crystal & space group & system & observed & functional & remark & result \\
\hline
orthorhombic PdSn & - & - & band gap 0 eV (B31, a metal, no gap) & SOGGA & - & calculated band gap 0.0 eV \\
ZrO2 & P42/nmc & - & - & vdW-DF & - & electron band mass 0.84 mₑ \\
C$_{2}$H$_{4}$P$_{4}$ & Cc, no. 9 & - & - & HSE06+D3 & - & lattice parameter a 5.971 Å; b lattice parameter 14.62 Å; lattice parameter c 8.215 Å; mass per unit volume 1.423 g/cm³; average distance from each atom to its closest neighbor 1.454 Å; ∠(a, c) of the conventional cell 98.52 deg \\
V$_{2}$FePt$_{5}$ & P$\bar{4}$m2, no. 115 & - & - & MACE-MPA-0 (machine-learned potential) & - & heat of formation -0.4 eV atom⁻¹ \\
TaS$_{2}$ & Fmm2, no. 42 & - & TaS2 (hexagonal): density 6.86 g/cm³ (298 K) & rev-vdW-DF2 & - & mass per unit volume 6.936 g/cm³; average distance from each atom to its closest neighbor 2.474 Å; lattice parameter a 3.327 Å; b lattice parameter 12.31 Å; lattice parameter c 5.731 Å; average distance from the Ta site to its 6 nearest neighbors 2.476 Å \\
Ba$_{3}$Sb$_{2}$P$_{4}$ & C2/c, no. 15 & - & - & DFT (r2SCAN) & - & heat of formation -0.8 eV atom⁻¹ \\
Sc$_{4}$Au$_{3}$Cu & P4/mmm, no. 123 & +1.5% biaxial strain parallel to (001), zero out-of-plane strain & - & mBEEF & - & density of states N(E) averaged over approximately E$_{F}$ ± 0.2 eV 0.632 states/eV per atom \\
RuCo$_{4}$Ni & Amm2, no. 38 & - & - & SevenNet-l3i5 (machine-learned potential) & - & minimum optical phonon frequency ω$_{min}$ at the Γ point (imaginary modes negative) 93.39 cm^-1 \\
scheelite HfGeO$_{4}$ & - & (110) biaxial strain, ε = +2.4% & - & DFT (r2SCAN) & - & calculated direct band gap 4.785 eV \\
PbSi$_{4}$O$_{9}$ & C2, no. 5 & - & - & DFT (r2SCAN) & - & incompressibility 150 GPa \\
Mg$_{2}$Si$_{2}$SbPAs$_{2}$ & P1, no. 1 & - & - & hybrid DFT (HSE06) & - & mass per unit volume 3.512 g/cm³; average distance from each atom to its closest neighbor 2.412 Å; lattice parameter a 5.984 Å; b lattice parameter 5.987 Å; lattice parameter c 10.76 Å; average distance from the Si site to its 4 nearest neighbors 2.384 Å \\
V$_{6}$CrGe & Pm$\bar{3}$, no. 200 & - & - & rev-vdW-DF2 & - & density of states N(E) averaged over approximately E$_{F}$ ± 0.2 eV 0.861 states/eV per atom \\
HfNbPtS$_{6}$ & P3m1, no. 156 & (0001) biaxial strain, ε = -1.5% & - & r²SCAN+D3(BJ) & - & density of states N(E) averaged over approximately E$_{F}$ ± 0.2 eV 0.251 states/eV per atom; energy relative to the unstrained structure 5.993 meV/atom; average in-plane stress (σ$_{xx}$ + σ$_{yy}$)/2 (tensile > 0) -3.152 GPa \\
cubic Laves phase NpNi$_{2}$ & - & - & saturation moment per atom 0.367 μB (Laves phase, polycrystal, 5 K, extrapolated to saturation) & hybrid DFT (HSE06) & - & net magnetization 1.3 μ_B/atom \\
BaAgGa$_{3}$ & I4mm, no. 107 & - & - & BLYP & doubtful: it includes the strain energy of another functional's geometry & heat of formation -0.3 eV atom⁻¹ \\
CoFe$_{3}$Ni$_{4}$ & P4/mmm, no. 123 & - & - & DFT (r2SCAN) & - & cell volume per atom 11 Å³ per atom \\
Cd$_{4}$HgO$_{5}$ & I4/m, no. 87 & - & - & PBEsol+SOC & - & density of states N(E) averaged over approximately E$_{F}$ ± 0.2 eV 0.166 states/eV per atom \\
Ti$_{6}$NO & R$\bar{3}$, no. 148 & - & - & SevenNet-l3i5 (machine-learned potential) & - & incompressibility 107 GPa \\
Ni2Se3 & R-3m & - & - & hybrid DFT (HSE06) & doubtful: it includes the strain energy of another functional's geometry & heat of formation -0.2 eV atom⁻¹ \\
SrPtGa$_{6}$ & P4/mmm, no. 123 & - & - & MACE-MPA-0 (machine-learned potential) & - & elastic stiffness c44 30.63 GPa; Hill-averaged Poisson ratio 0.302; longitudinal acoustic velocity (polycrystalline average) 3.752 km/s; polycrystalline shear wave velocity 1.997 km/s; elastic Debye temperature θ$_{D}$ 243.5 K \\
YVIr$_{2}$Sb$_{2}$ & Pmn2$_{1}$, no. 31 & - & - & mBEEF & - & reciprocal of the direction-averaged inverse hole effective mass 0.758 mₑ \\
Hf2V3Rh & R-3m & - & - & OFR2 & doubtful: it includes the strain energy of another functional's geometry & heat of formation -0.4 eV atom⁻¹ \\
TiMoCo$_{3}$Pt$_{3}$ & P$\bar{4}$m2, no. 115 & -2.25% biaxial strain parallel to (001), zero out-of-plane strain & - & DFT (r2SCAN) & - & net magnetization 0.5 μ_B/atom \\
NaCd2InS4 & Cm & - & - & HSE12 & - & E$_{onset}$ (α = 10 μm⁻¹) 3.944 eV; optical reflectance for 589 nm light 14.58 %; RI at 589 nm 2.236; Im(ñ) at 589 nm 0.000; RI at 193 nm 2.312; Im(ñ) at 193 nm 1.087 \\